Calculated properties

Within DFT-LDA, Ga4Cu4SeSTe6 [Pm, no. 6] (remark: doubtful: it includes the strain energy of another functional's geometry) is found to have an E_f of -0.07 eV atom⁻¹.
Co2SeS [P-3m1, no. 164] was studied in SOGGA (remark: doubtful: it includes the strain energy of another functional's geometry), where its E_f equals -0.29 eV atom⁻¹.
Hg3SnZnTe5 [R3m] was studied in r2SCAN meta-GGA (remark: doubtful: it includes the strain energy of another functional's geometry), where its E_f equals -0.13 eV atom⁻¹.
Within SevenNet-l3i5 (machine-learned potential), LiFe2B2 [I4/mmm] is found to have an E_f of -0.14 eV atom⁻¹.
Within rev-vdW-DF2, Al2AuAgO4 [C2, no. 5] is found to have an E_f of -1.81 eV atom⁻¹.
Within DFT (PBEsol), LuTiZr6 [P-6m2] is found to have an E_f of 0.03 eV atom⁻¹.
Al8Pt4IrNi [P2/m, no. 10] was studied in SCAN (remark: doubtful: it includes the strain energy of another functional's geometry), where its E_f equals -1.20 eV atom⁻¹.
Mn2PtNi6 [C2/m] was studied in r2SCAN meta-GGA, where its E_f equals -0.20 eV atom⁻¹.
AlHf2O [P6_3/mmc, no. 194] was studied in DFT (PBEsol), where its E_f equals -1.37 eV atom⁻¹.
Within PET-OMat-S (machine-learned potential), WZr6 [R-3, no. 148] is found to have an E_f of 0.09 eV atom⁻¹.
CdHg2Zn3Se6 [Pmm2] was studied in vdW-DF-cx (remark: doubtful: it includes the strain energy of another functional's geometry), where its E_f equals -0.46 eV atom⁻¹.
Within vdW-DF2, In4Al3P6Sb [R3m] is found to have an E_f of -0.39 eV atom⁻¹.
FeSc2CaO6 [R-3, no. 148] was studied in r2SCAN meta-GGA, where its E_f equals -2.89 eV atom⁻¹.
Within SevenNet-l3i5 (machine-learned potential), VHfAl2N4 [R3m, no. 160] is found to have an E_f of -1.25 eV atom⁻¹.
When ZnTe (F-43m) is measured, the formation enthalpy is -28.1 kcal/mol (298 K). Within DFT (PBEsol), zinc telluride (ZnTe) [P6_3/mmc, no. 194] is found to have an E_f of -0.14 eV atom⁻¹.
Within r2SCAN meta-GGA, AlGaCu2Co2Ti2 [P-4m2, no. 115] is found to have an E_f of -0.35 eV atom⁻¹.